HSE06+D3(BJ) predicts that C₁₈H₈N₄S₂ (C2/m) (at a pressure of 1 GPa) has a calculated min. direct gap of 1.642 eV.

DFT-HSE06 gives CS₂ (P4₂/mnm) (remark: doubtful) a hole eff. mass (directional harmonic avg.) of 1.135 m_e.

DFT-r2SCAN gives In₄Bi (P3̄m1) (shear strain of +3.6% between the [0001] and [112̄0] directions) a mean nearest-neighbour (NN) spacing of 3.267 angstrom and a min. Bi–1NN distance of 3.362 angstrom.

DFT-r2SCAN gives Ag₅Sn₃ (C2/m) a calculated band-gap energy of 0.0 eV.